4H-silicon carbide, Mo atom occupying a Si lattice site, 4H polytype, charge 0, spin 1, on the quasi-cubic site of Si, about C3v symmetry, nucleus: C with 4 Si at 1.88 to 1.89 Å, 4.86 Å from the atom with the most spin, mean of 3 alike by r2SCAN on HSE06 geometries => Voronoi atomic spin population ρ 0.004 electrons
amorphous In-Ga-Zn oxide (In:Ga:Zn = 1:3:6), Zn atom (bonded to 4 O at 1.95 to 2.02 Å), defect-free, quenched sample 5 by HSE06 on r2SCAN geometries (remark: such values missed their lab check; a learned potential made the glass) => C_Q (e²qQ/h) of ⁶⁷Zn 19.9 MHz
rutile (101) TiO₂/GeO₂ SL, 1 and 3 cation planes in turn, stress-free, space group P21/c, the ideal rutile cell's axes, single domain at 0 K and fixed strain by DFT-PBEsol (remark: the same calculation in r2SCAN+rVV10 missed its lab check; undoped rutile TiO2 comes out much too soft) => smallest principal static dielectric constant εs,min 18.0, second-largest principal static dielectric constant 233, largest principal static dielectric constant 273
BiSbTe₃ (P2/m), Co atom occupying a Sb lattice site, an ordered alloy by DFT-HSE06 (remark: a further charge may be stable; this method missed its lab check) => highest stable charge state 0.00 e, lower limit of the stable charge states -1 e
C vacancy near the interface of nitrided SiO₂ on the polar faces of 4H-SiC, 5.8 Å into the 4H-SiC from interface 2, the C face, (000-1), of 4H-SiC against nitrided SiO2, at a site bonded to 4 Si by DFT-r2SCAN (remark: one site in one model; a metastable level in HSE06; the same calculation in HSE06 missed its lab check) => Et − Ev (0/-1), 4H-SiC 2.32 eV, Et − Ev (-1/-2), 4H-SiC 2.36 eV
[Hf(C₂O₄)(OH)₄]²⁻ + C₂H₂O₄ ⇌ [Hf(C₂O₄)₂(OH)₂(H₂O)]²⁻ + H₂O in water, ligand, in any protonation state: oxalate by ωB97M-V/SMD//B3LYP-D4 with 12 explicit outer waters plus a DLPNO-CCSD(T) correction found without them (remark: not checked against measurements, and ωB97M-V/SMD's mean absolute error on binding constants is 2.5 log units) => log K at 25 °C 17.9
H₃O⁺-assisted cleavage of the Sn–N bond in Sn(OH)₃-NHSn(OH)₃ (a model cluster for the oxidized tin nitride surface) by HF in water, 3 further explicit waters, etchant at 1 mol/L, its parts already together, a path on which the metal first binds the new group by PBE0-D3(BJ)/SMD//B3LYP-D4 (remark: this method missed its lab check; the metal has fewer neighbors than in many solids, so may react far more easily than its film; the metal may hold too few waters; ωB97M-V's barriers on metals are below measured ones; forms with a further bridge, which can be much lower, were left out) => log10 of the per-bond transition state theory rate in s⁻¹ at 25 °C with 1 M preformed etchant complex -0.9
amorphous In-Ga-Zn oxide (In:Ga:Zn = 1:4:1), Ga atom (bonded to 5 O; 2.30 Å from the defect) at an O vacancy holding two H (charge +2; as one H on metal and a hydroxyl; the missing O was bonded to 2 Ga and 1 Zn; nearest metals Ga at 1.8 Å, Ga at 1.9 Å, Zn at 2.6 Å, Ga at 2.9 Å and Ga at 3.7 Å) by DFT-r2SCAN (remark: not checked against measurements; a learned potential made the glass; without the cell's charged background, about 0.2 eV higher per unit of positive charge; with the core hole its sign may differ) => initial-state chemical shift of the Ga 1s binding energy from its mean in the defect-free film 0.24 eV, change in the atom's initial-state Ga 1s binding energy on introducing the defect 0.49 eV
GaP (gallium phosphide), Ga-on-P antisite defect, charge +1, spin 3/2, about Td symmetry, nucleus: Ga with 3 P at 2.34 Å and 1 Ga at 2.54 Å, 2.54 Å from the atom with the most spin, mean of 4 alike by r2SCAN on HSE06 geometries (remark: the ground state is unsure) => Voronoi atomic spin population ρ 0.210 electrons
amorphous Si2N2O with 1.7 NH2, 3.4 OH and 3.4 NH per nm², etch step (*N)(*O)2Si(OH) + H2O(g) + H2O(g) → (*N)(*O)Si(OH)2 + *OH + H2O(g) (H2O breaking the Si-O back bond, with a second H2O as the proton's relay), at the Si that starts bonded to O at 1.62, O at 1.63, O at 1.63 and N at 1.71 Å, whose 1.63 Å bond breaks, 1.18 nm² cell by r2SCAN+rVV10 (remark: one patch of a glass that a learned potential made; one site of one small amorphous model; the surface is metastable, as it has a lower form) => highest occupied level of the slab relative to the vacuum level before reaction -5.76 eV, vacuum-aligned LUMO level of the starting slab -1.30 eV
clean hexagonal La₂O₃(0001) slab, ordered monolayer of the thiol C18H38S (R-SH → RS* + H*, R = octadecyl, H* on a surface anion), 4.99 molecules per nm², 2 per cell by rev-vdW-DF2 (remark: includes a rearrangement of the surface) => n(gauche) for the tail bonds 0 per cell, ⟨N_bonds⟩ (molecule–surface) 3 per molecule, average adsorbate–substrate bond length d(S–La) 3.07 Å
CH₂CO* → CH₂* + CO* on MnP-type RhSi(011) (axes b < a < c), Si termination, 15.2 Si per nm² precoverage, 1.58 nm² cell by harmonic transition-state theory on RPBE//rev-vdW-DF2 (remark: an adsorbed state may be short-lived; the surface itself rearranges) => log10 of the reverse reaction rate per site in s⁻¹ at unit coverages and 300 °C 3.7
reaction CF* → C* + F* on Ru(0001) precovered with 3.9 CN per nm², 1.02 nm² cell by harmonic transition-state theory on r2SCAN+rVV10//rev-vdW-DF2 (remark: the same calculation in rev-vdW-DF2 missed its lab check on clean surfaces' barriers) => log10 of the rate constant of the forward reaction in s⁻¹ at 200 °C 0.7, log10 of the rate constant of the forward reaction in s⁻¹ at 300 °C 2.8, log10 of the rate constant of the forward reaction in s⁻¹ at 400 °C 4.3, log10 of the reverse reaction rate per site in s⁻¹ at unit coverages and 300 °C 2.6
Be/Sn co-doped zinc-blende GaN (8.33% Be and 8.33% Sn, as fractions of cation sites), stress-free, one quasi-random Ga40Be4Sn4N48 cell by DFT-PBEsol (remark: not checked against measurements) => ΔE vs. wurtzite (B4) -5.5 meV per formula unit
GaSb (gallium antimonide), Ga-on-Sb antisite defect next to a Te atom occupying a Sb lattice site, charge -1 by DFT-r2SCAN (remark: such values missed their lab check, which had only other elements; one k-point can split like atoms by about 0.3 eV) => Ga 2p initial-state CLS (binding-energy scale, perfect-crystal reference) of one atom at a distance of 1.5 Å from the defect centre -0.41 eV, Ga 2p initial-state CLS (binding-energy scale, perfect-crystal reference) of one atom at a distance of 2.2 Å from the defect centre -1.68 eV, average change in gallium 2p binding energy from its perfect-crystal value for 2 atoms 3.2 Å from the defect center (initial-state approximation) -0.74 eV, average change in gallium 2p binding energy from its perfect-crystal value for 2 atoms 3.5 Å from the defect center (initial-state approximation) 0.17 eV, average change in antimony 3d binding energy from its perfect-crystal value for 4 atoms 3.7 Å from the defect center (initial-state approximation) -0.23 eV, Ga 2p initial-state CLS (binding-energy scale, perfect-crystal reference) of one atom at a distance of 4.4 Å from the defect centre -0.73 eV
pristine (110) facet of rutile-type SnO₂, C atom (in C2H3O2; bonded to 3 H and C) of reacted acetic acid (split into C2H3O2 (on Sn) and H (on O)), coverage 0.78 per nm² by PBEsol ΔSCF on r2SCAN+rVV10 geometries (remark: not checked against measurements; other products may be lower) => C 1s binding energy shift relative to C bonded to 3 H and C in gas-phase AcOH -0.24 eV
FePd (iron palladium) (P4/mmm), (001) surface, L10 structure, 18.6 Å slab, relaxed in the 1×1 cell, cut between atomic planes 1.86 Å apart, with Fe outermost on one side and Pd on the other, on the side cut with Pd outermost, for the Fe atom 1.78 Å below the outermost atom by DFT-PBEsol => vertical shift from the bulk lattice site (positive towards the vacuum) 0.01 Å, lateral displacement relative to the bulk-terminated position 0.00 Å, net Bader charge 0.53 e, shortest iron-palladium distance 2.594 Å, magnetic moment on the atom 2.94 Bohr magnetons
H₂ on Al/Rh-terminated RhAl(110) in the presence of preadsorbed chlorine (6.9 × 10¹⁴ atoms/cm²), 1.01 nm² cell by rev-vdW-DF2 => total net Bader charge summed over the adsorbate atoms 0.00 e, change in surface work function after adsorption -0.16 eV, highest-frequency harmonic mode of the adsorbate 2537 cm^-1
HfSiO₄ (hafnium silicate) (I4₁/amd), Fe atom occupying a Hf lattice site, charge -2, spin 2, about D2d symmetry, nucleus: O with 1 Si at 1.60 Å, 1 Hf at 2.15 Å and 1 Fe at 2.16 Å, 2.16 Å from the atom with the most spin, mean of 4 alike by r2SCAN on HSE06 geometries => Voronoi atomic spin population ρ 0.028 electrons
wurtzite GaN (P63mc), Li on Ga's site next to interstitial F, net spin 0 μB at charge +1 and 1 μB at charge 0 by DD-r2SCAN (remark: the same atoms are lower as another defect; the spin is unsure; may be a broken-symmetry spin state) => ΔQ (+1/0) 2.80 amu^½ Å, largest atomic displacement between the +1 and 0 charge states 0.43 Å
α-cristobalite SiO2(101) with 4.9 single silanols per nm², adsorbed product of the step O-H* + O-ZrCl3* → (O)2ZrCl2* + HCl (earlier: ZrCl4 binds at O-H and loses Cl as HCl), coverage 0.61 per nm² by r2SCAN on r2SCAN+rVV10 geometries (remark: the product may have lower forms) => adsorbate-induced VL shift vs. the surface before adsorption 0.15 eV
the reaction AlH(CH3)2* → Al(CH3)2* + H* on Al/Sc-terminated Al3Sc(111) precovered with 2.5 Me-amd per nm², 2.03 nm² cell, Me-amd: N,N'-dimethylacetamidinate by rev-vdW-DF2 (remark: this method missed its lab check on clean surfaces' barriers) => intrinsic activation energy of the surface step, from the adsorbed reactant 0.06 eV, activation barrier for the back reaction starting from separately adsorbed products 0.32 eV, transition-state level on the energy profile, with the gas-phase reactant as zero -1.57 eV
SiO₂/Si₀.₅Ge₀.₅(001) strained to Si, Si atom (bonded to 2 Si at 2.29 to 2.30 Å and 1 Ge at 2.38 Å; 0.0 Å from the defect's centre; 0.9 Å into the Si0.5Ge0.5 from the interface) at a Si dangling bond (backed by two Si and one Ge, a centre of the Pb family) (charge 0; spin moment 1 μB; 0.9 Å into the Si0.5Ge0.5 from the interface) in a stack by DFT-HSE06 (remark: one small model of the interface; the alloy is an ordered stand-in) => q_IAO(Si) in the ground state -0.06 e
monoclinic HfO2 (P21/c), C on O's site next to Ta on Hf's site, charge +2, spin 1/2, on the O site with 3 Hf at a mean 2.08 Å, about C1 symmetry, nucleus: Hf with 7 O at 2.04 to 2.30 Å, 3.07 Å from the atom with the most spin by r2SCAN on HSE06 geometries (remark: hardly checked against measurements for such a metal; the isotropic part lacks core polarization) => ¹⁷⁷Hf isotropic hyperfine parameter a_iso 13.8 MHz, ¹⁷⁷Hf anisotropic hyperfine parameter b (A∥ = a + 2b) 0.94 MHz
the 180° domain wall on (10-10) in wurtzite Ga0.833La0.167N, the zigzag inversion boundary IDB*, one random arrangement of 216 sites by r2SCAN+rVV10 => a_single-domain 3.313 Å, single-domain lattice constant c 5.339 Å
glassy Hf₂Si₂O₅N₂, one Ar atom, at one cell's lowest site, centred 2.55 Å from the nearest atom of the undisturbed glass, closest contact Ar to O 2.77 Å, at rest by r2SCAN+rVV10 (remark: a learned potential made the glass) => Bader effective charge of argon -0.02 e, largest single-atom displacement of the glass network 0.26 Å, strain energy of the glass network 0.23 eV
the reaction 4 TiCpCl3(g) + 30 H2(g) → Ti(s) + 3 TiCl4(g) + 20 CH4(g) by optB88-vdW//rev-vdW-DF2 (remark: this method missed its lab check, putting depositions too far uphill) => electronic reaction energy ΔEr -18.78 eV, reaction free energy at 200 °C with each gas at 1 bar -9.14 eV, reaction free energy at 300 °C with each gas at 1 bar -8.05 eV, reaction free energy at 400 °C with each gas at 1 bar -6.86 eV
one N atom on free-standing monolayer 1H-MoS2 with two S vacancies, one in each face and as close as they can be by RPBE-D3(0) on r2SCAN+rVV10 geometries (remark: barely checked against measurements) => atomic binding energy at the strongest binding site (free-atom reference, exothermic positive) 6.43 eV, deepest-site energy with respect to half a N₂ molecule -1.40 eV, relative stability vs an adatom on the pristine sheet at the deepest site (negative = more stable) -5.00 eV
ZnInGaO₄ (indium gallium zinc oxide) (R3m), interstitial B, ordered model, charge +3 by DFT-r2SCAN => minimum boron–oxygen separation r_min 1.38 Å, B–O stretching force constant for the nearest O atom 24.9 eV/Å², B–O distance (2nd to 3rd nearest O atoms) 1.40 Å, radial force constant kr between B and each of the 2nd to 3rd closest neighbouring O atoms 20.8 eV/Å², B–Zn distance to the 2 nearest Zn neighbors 2.42 Å, longitudinal force constant ΦL(B–Zn) for the 2 Zn atoms nearest to B 4.8 eV/Å²
reaction Ir(cyclo[CCHCHCHCH])* → Ir* + cyclo[CCHCHCHCH]* on Si-terminated IrSi(011) (axes b < a < c) precovered with 15.3 Si per nm², 1.57 nm² cell by rev-vdW-DF2 (remark: the saddle has no imaginary mode on a rigid slab; the layer is metastable) => r(Ir···C) of the scissile bond in the transition structure 3.02 Å, q_ads(TS), net Bader charge -2.36 e, ZPE correction to Ea,fwd -0.04 eV
clean wurtzite ZnO(101̄0), surface O atom (bonded to Mo of the adsorbate; 4.5 Å above the adsorbate-free surface's top heavy atom) beside reacted MoF6 (split into F5MoO (with O from the slab, on Zn) and F (on Zn)), coverage 0.75 per nm² by r2SCAN+rVV10 (remark: other products may be lower) => substrate–adsorbate bond distance d(O–Mo) 1.66 Å
2H-molybdenum disulphide (P6₃/mmc), Co atom occupying a Mo lattice site by DFT-HSE06 (remark: less sure for a partly filled d or f shell; this method missed its lab check) => (-1/-2) defect level below the bottom of the conduction band 0.36 eV